C (Fd-3m), -1.5% uniaxial strain along [110], other dimensions held; DFT-r2SCAN; E_strain 5.120 meV per atom; uniaxial normal stress (compression negative) -18.95 GPa
AlB3N4 (P-43m), -0.5% uniaxial strain along [110]; DFT-r2SCAN; E_strain 0.402 meV per atom; uniaxial normal stress (compression negative) -3.178 GPa
MgHgZn2Se4 (P-4m2), -1.5% biaxial strain parallel to (001); PET-OMat-S (machine-learned potential); E_strain 2.099 meV per atom; mean in-plane stress (negative in compression) -0.872 GPa
Pb3SnS4 (C2/m), -0.75% biaxial strain parallel to (001); DFT-r2SCAN; E_strain 1.035 meV per atom; mean in-plane stress (negative in compression) -0.851 GPa